First-principles data

ZrVN2 [P3m1], +1% biaxial strain in the (0001) plane by rSCAN => density of states within about 0.4 eV of the Fermi energy 0.589 states/eV per atom
monoclinic Y5ScSb6 [C2/m, monoclinic], biaxially strained by -1.5% in the (001) plane by HLE17 => density of states within about 0.4 eV of the Fermi energy 0.128 states/eV per atom
trigonal Pt3ZrTeSe7 [P3m1, trigonal], +1.5% [11-20] uniaxial strain by rev-vdW-DF2 => density of states within about 0.4 eV of the Fermi energy 0.319 states/eV per atom, elastic strain energy 1.727 meV/atom, uniaxial stress (+ tensile, − compressive) 1.616 GPa
monoclinic CoPtRu6Si8 [Pm, monoclinic] by DFT-PBEsol => density of states within about 0.4 eV of the Fermi energy 0.554 states/eV per atom, spin polarization ratio near the Fermi energy -4.44 %, maximum site-projected spin moment 0.429 μB
hexagonal Ti5Sn3 [P63/mcm, hexagonal] by DFT (LDA) => density of states within about 0.4 eV of the Fermi energy 0.967 states/eV per atom
tetragonal V3Se [I-42m, tetragonal], uniaxial ε_[001] = +4.5%, ε_⊥ = 0 by DFT-PBEsol => density of states within about 0.4 eV of the Fermi energy 0.985 states/eV per atom, elastic strain energy 24.17 meV/atom, uniaxial stress (+ tensile, − compressive) 11.96 GPa
rhombohedral Y5Ti3N8 [R-3m, rhombohedral] by DFT-PBEsol => density of states within about 0.4 eV of the Fermi energy 0.268 states/eV per atom
trigonal ordered WVS0.5Te3.5 [P3m1, trigonal], biaxially strained by +2% in the (0001) plane by LAK => density of states within about 0.4 eV of the Fermi energy 0.220 states/eV per atom, spin polarization ratio near the Fermi energy 20.69 %, maximum site-projected spin moment 1.243 μB